Calculated properties

DFT (r2SCAN) run on CN3S3Y8 (space group R-3m) finished: states at the Fermi level = 0.33 per eV per atom
DFT (r2SCAN) run on FeTi2 (space group Cmcm) finished: net magnetic moment = 0.00 μB per atom